Simulation summary

crystal  symmetry  system  theory  remark  result
monoclinic SnThRb2S4  P2/m  neutral S vacancy (next to 2 Sn and 1 Th), 32-atom cell, from the pure elements  r2SCAN+SOC  -  formation enthalpy 3.76 eV
trigonal TlPdY  P31m  neutral Pd vacancy (next to 3 Tl and 6 Y), 27-atom cell, from the pure elements  r2SCAN+SOC  doubtful: it includes the strain energy of another functional's geometry  formation enthalpy 1.82 eV
cubic AlZnY2  Fm-3m  neutral Zn antisite on the Al site, 32-atom cell, from the pure elements  SG4  doubtful: it includes the strain energy of another functional's geometry  formation enthalpy 0.24 eV
monoclinic CrBaSeO6  C2  neutral O vacancy (site 3 of 3), 27-atom cell, from the pure elements  MS0  doubtful: it includes the strain energy of another functional's geometry  formation enthalpy 2.20 eV
orthorhombic Pb4SSe2Te  Cmmm  As atom occupying a Se lattice site, 1 in 8  r²SCAN  -  unit-cell parameter a 8.792 Å; cell length b 12.42 Å; cell length c 4.360 Å; ⟨d⟩ from the doped site to its 6 NNs 3.008 Å; change in average atomic volume -0.786 %
monoclinic Sn4VSe10  C2/m  two-dimensional crystal, 2 layers  WC  doubtful: the cells may differ in a second way, such as a distortion that only some of them made, so their differences needn't come from the stated change  magnetization M 0.03 μB per atom
cubic Al16Ir7Ti6  Fm-3m  -  MACE-MPA-0 (machine-learned potential)  -  enthalpy of formation -0.76 eV/atom
tetragonal In2Ir2Sr  I4/mmm  (100)-oriented surface, 6.7 Å film  r²SCAN  -  specific surface energy 1.10 J m⁻²